DFT results

With DFT-r2SCAN, we obtain for the Ca-Mg-Ag-Zn compound CaMg2Ag4Zn [R-3m] an elastic modulus c11 of 109 GPa, an elastic modulus c12 of 43.8 GPa, an elastic modulus c13 of 36.1 GPa, an elastic modulus c33 of 49.5 GPa, an elastic modulus c44 of 14.4 GPa and an elastic modulus c14 of -13.9 GPa.

Calculations on CsSeCN [Pnma] with r²SCAN+rVV10 yield an elastic modulus c44 of 4.2 GPa, an elastic modulus c55 of 10.0 GPa and an elastic modulus c66 of 4.5 GPa.

Calculations on the V-Ni-Ir compound V3NiIr2 [Cmmm] with DFT-r2SCAN yield an E_form of -0.46 eV atom⁻¹.

Calculations on strontium uranium phosphide (Sr2UP3) [C2/m] with r²SCAN+rVV10 yield a hole mass 8° off the bc-plane normal of 39 m_0.